Computed values

formula	system	method	remark	net spin moment of the cell at charge -2 [μ_B]	R_min(Si-Si) across the vacancy (charge -2) [Å]
a C vacancy near the interface of SiO2 on 4H-SiC(11-20)	2.3 Å into the 4H-SiC from interface 1, at a site bonded to 4 Si	HSE06	one site in one model; involves a charge that breaks a bond of the interface's own	0.00	2.51